Calculated properties

Within binary-encounter-Bethe (BEB) theory on Hartree-Fock orbitals with an ωB97M-V threshold, gaseous GaH2(PH3) (name: dihydrido(phosphine)gallium) (remark: not checked against measurements) is found to have an ionization rate constant K_iz for Maxwellian electrons at T_e = 2 eV of 9.8e-16 m³/s, an ionization rate constant K_iz for Maxwellian electrons at T_e = 3 eV of 4.6e-15 m³/s, an ionization rate constant K_iz for Maxwellian electrons at T_e = 5 eV of 2e-14 m³/s and an ionization rate constant K_iz for Maxwellian electrons at T_e = 10 eV of 8e-14 m³/s.
gaseous c-C4H3F5 (name: 1,1,2,2,3-pentafluorocyclobutane) was studied in binary-encounter-Bethe (BEB) theory on Hartree-Fock orbitals with an ωB97M-V threshold (remark: not checked against measurements), where its ionization rate constant K_iz for Maxwellian electrons at T_e = 2 eV equals 3.8e-17 m³/s, its ionization rate constant K_iz for Maxwellian electrons at T_e = 3 eV equals 5e-16 m³/s, its ionization rate constant K_iz for Maxwellian electrons at T_e = 5 eV equals 5.3e-15 m³/s and its ionization rate constant K_iz for Maxwellian electrons at T_e = 10 eV equals 4.3e-14 m³/s.